First-principles data

formula, space group, functional, result
PaCo3O6, No. 2, HSE06, calculated direct band gap 2.52 eV; calculated fundamental gap including spin–orbit effects 2.33 eV
La4CBi2, I4/mmm, r2SCAN+rVV10, "plasma energy 2.79 eV; rms band velocity at the Fermi level 3.49 ×10⁵ m/s; ρλ 23.0 ×10⁻¹⁶ Ω m²; ħω_p,min 2.55 eV; maximum plasma energy ħω_p 2.91 eV; ρ × λ (best axis) 21.3 ×10⁻¹⁶ Ω m²"
MoAgO3F, No. 11, r2SCAN, bulk modulus B_0 72 GPa
PdSr8Ba2, No. 2, r2SCAN, C45 3.8 GPa; C46 -0.1 GPa; C56 0.0 GPa
ScNaGeTe3, No. 11, r2SCAN+rVV10, mean Na Bader volume 10.8 Å^3; mean Sc Bader volume 11.8 Å^3; mean Ge Bader volume 21.0 Å^3; mean Te Bader volume 44.5 Å^3
ZnNi2Sr2, No. 15, r2SCAN, mean atoms-in-molecules (AIM) charge on Sr 1.22 e; mean atoms-in-molecules (AIM) charge on Ni -0.98 e; mean atoms-in-molecules (AIM) charge on Zn -0.48 e
NaBa2Cu3O6, Fmmm, r2SCAN, ΔH_f -1.66 eV atom⁻¹
Al2Li3, No. 166, r2SCAN, zz component of the Al electric-field-gradient tensor in its principal axis system 0.73 ×10²¹ V/m²; electric field gradient asymmetry η at the aluminum nucleus 0.00; Al quadrupolar coupling magnitude 2.60 MHz; highest nuclear quadrupole resonance frequency of aluminum 0.780 MHz
Ga2Ir4MnCr, No. 123, r2SCAN, V/N 13.8 Å³/atom
Mg24Tb5, No. 217, r2SCAN, "unscreened Drude plasma frequency ħω_p 2.65 eV; lowest plasmon energy 11.24 eV; LSPR quality factor −ε′/ε″ (λ = 633 nm) 1.0; solar absorptance at zero transmittance 27 %; daylight transmittance of a 10 nm film 26 %; mean ε2 over 800–2500 nm (interband only, no Drude term) 56"
CdCu2SiTeSe3, No. 8, r2SCAN, bulk modulus B_0 63 GPa
SnPdRhSrSb, No. 129, r2SCAN, electron occupation of the 4d subshell per rhodium atom 8.6; normalized first moment of the occupied Rh 4d projected density of states about E_F -2.35 eV; electron occupation of the 4d subshell per palladium atom 9.4; normalized first moment of the occupied Pd 4d projected density of states about E_F -3.08 eV; electron occupation of the 5s subshell per tin atom 1.4; normalized first moment of the occupied Sn 5s projected density of states about E_F -7.72 eV
silver metaphosphate (AgPO3), No. 14, r2SCAN, ΔH_f -1.69 eV atom⁻¹
SnZnBa2, No. 11, r2SCAN, V/N 38.3 Å³/atom
CuPt3B, No. 166, r2SCAN, ΔH_f -0.23 eV atom⁻¹
NiZn8, I4/mmm, r2SCAN, "hyperbolic spectral bandwidth Δ(ħω) 0.00 eV; mean ε2 over 800–2500 nm (interband only, no Drude term) 44"
AlFeSc2, No. 123, r2SCAN, DOS(E_F) 0.75 per eV per atom
CeAl4, I4/mmm, r2SCAN, "relative change in magnetic moment per unit volumetric strain, (dM/M)/(dV/V) 1.35; bulk modulus (K) 68.8 GPa"
Ag3Mg9Ca, No. 12, r2SCAN, C46 -0.8 GPa
Bi2AgSr, No. 129, r2SCAN+rVV10, ΔH_f -0.49 eV atom⁻¹
InAg14Sb, No. 38, r2SCAN, electron occupation of the 5s subshell per antimony atom 1.8; normalized first moment of the occupied Sb 5s projected density of states about E_F -9.54 eV; electron occupation of the 5p subshell per antimony atom 3.7; normalized first moment of the occupied Sb 5p projected density of states about E_F -3.97 eV
Y3Pd12Ag, P4/mmm, r2SCAN, electron occupation of the 4d subshell per yttrium atom 1.9; normalized first moment of the occupied Y 4d projected density of states about E_F -2.85 eV; electron occupation of the 4d subshell per palladium atom 9.4; normalized first moment of the occupied Pd 4d projected density of states about E_F -2.49 eV; electron occupation of the 4d subshell per silver atom 9.8; normalized first moment of the occupied Ag 4d projected density of states about E_F -4.29 eV
InFeCu2Se4, No. 121, HSE06, calculated band-gap energy 1.14 eV
C7H13NO2S2, No. 4, r2SCAN + SOC, VB spin splitting 1 meV; conduction-electron spin splitting 0.00 meV
Zn7PdY2, No. 115, r2SCAN, interband contribution to ε_2 at 0.5 eV 110; interband contribution to ε_2 at 0.75 eV 52; interband contribution to ε_2 at 1 eV 34; interband contribution to ε_2 at 1.25 eV 21; interband contribution to ε_2 at 1.5 eV 14; interband contribution to ε_2 at 2 eV 7.5
Y4SiBiSe2, No. 10, r2SCAN+rVV10, V/N 26.1 Å³/atom
V2CuGa, P4/mmm, r2SCAN, "plasma energy 3.93 eV; rms band velocity at the Fermi level 4.33 ×10⁵ m/s; ρλ 14.9 ×10⁻¹⁶ Ω m²; ħω_p,min 3.36 eV; maximum plasma energy ħω_p 4.18 eV; ρ × λ (best axis) 13.1 ×10⁻¹⁶ Ω m²"
IrRh5, No. 65, r2SCAN, shear modulus G 174 GPa; elastic modulus 437 GPa; ν 0.26; density 14.2 g/cm^3; bulk modulus (K) 298 GPa; A_U 0.25
K7O2I3, No. 65, r2SCAN+rVV10, electron mass parallel to the c-axis 0.31 m_e; m_e* along a 0.42 m_e; electron effective mass along b 0.44 m_e
Ta2BaN4, No. 9, r2SCAN shifted to the HSE06 gap, direct optical absorption onset E_onset at 1 μm⁻¹ 3.80 eV; calculated absorption onset energy minus bandgap 0.17 eV; direct optical absorption onset E_onset at 10 μm⁻¹ 4.00 eV; absorption coefficient at 589 nm from direct transitions 0.00 per μm; theoretical maximum power conversion efficiency of a 0.5 μm thick solar cell from direct absorption 0.3 %
Rb3Re2NCl10, I4/mmm, r2SCAN+rVV10 shifted to the HSE06 gap, ordinary refractive index at 589 nm 2.00; refractive index along the c axis at 589 nm 2.27
K2LiTiBr6, P21/c, r2SCAN+U+rVV10, V/N 28.1 Å³/atom